compound	symmetry	case	theory	remark	result
Ge3As4	Fd-3m	-	rev-vdW-DF2	-	ΔEf 0.24 eV per atom
In2BP3	I-4m2	-1.2% biaxial strain parallel to (001)	GW (G0W0@PBE)	doubtful	computed lowest direct bandgap 0.881 eV
ordered PbSe0.2Te0.8	C2/m	+1% biaxial strain parallel to (010)	r2SCAN	-	V/N 34.2 Å^3/atom
LaPtAsO6	P312	fixed LaPtSbO6 cell	PBEsol	-	computed band-gap energy 2.01 eV
Cd6SeTe5	R3	-	PBEsol	doubtful	static relative permittivity 11.5
BaBiAsO6	P312	-	r²SCAN+D3(BJ)-ATM	without LO-TO splitting	highest phonon wavenumber at q = 0 (without LO–TO splitting) 662 cm⁻¹
ordered Zr2CS0.5Se0.5	P-6m2	-	r2SCAN	-	ΔEf -1.51 eV per atom
CaHgCl2	R-3m	shear strain of +1.12% between the [0001] and [11-20] directions	HSE06	-	computed lowest direct bandgap 3.933 eV